Simulation summary

At the r²SCAN level, a (0 1 0) slab of NbCuO3 [No. 2] (13.5 Å film) shows an electron affinity (EA) of 4.03 eV.